Calculated properties

formula; symmetry; theory; transverse speed of sound in a polycrystal [km/s]; elastic Debye temperature [K]
orthorhombic FeNiPt₅; Imm2, orthorhombic; EAM (force field); 1.898; 266.5
triclinic AlGaBi₂V₄O₁₆; P1, triclinic; PET-MAD-S 1.6+D3(BJ) (machine-learned potential); 2.700; 399.8
orthorhombic PdNiPtSi₂; Pmc2₁, orthorhombic; DFT (r2SCAN); 1.983; 282.3
orthorhombic Al₄Co₄Ni₄Cu₃Ag; Immm, orthorhombic; MACE-MPA-0 (machine-learned potential); 2.943; 428.5
tetragonal Na₄H₈InBO₈Cl₂; P-4m2, tetragonal; SevenNet-l3i5 (machine-learned potential); 2.587; 373.4
tetragonal Y₃CuZnAg; I4/mmm, tetragonal; DFT (PBEsol); 2.274; 271.4
orthorhombic BaMg₂S₃; Immm, orthorhombic; DFT (PBEsol); 3.056; 358.2
V16ON; Cmmm; DFT (r2SCAN); 3.265; 472.9
tetragonal IrCo₂Pt; P4/nmm, tetragonal; DFT (PBEsol); 2.778; 396.6
In4Al2B2Sb5As3; Imm2; MACE-MPA-0 (machine-learned potential); 1.828; 202.9
monoclinic Ir₇NiSnGe₃; Cm, monoclinic; SevenNet-l3i5 (machine-learned potential); 1.797; 245.7
Na4LiI5; Immm; DFT (PBEsol); 1.597; 167.6
Ni9PbGe2; P-3m1; DFT (PBEsol); 2.822; 414.2
CePd2Al3In5; Cm; PET-OMat-S (machine-learned potential); 1.938; 232.0
Gd2YZn6Al6; Fmmm; MACE-MPA-0 (machine-learned potential); 2.988; 371.3
hexagonal Cu₁₂Al₃Sn; P-6m2, hexagonal; PET-OMat-S (machine-learned potential); 2.439; 347.2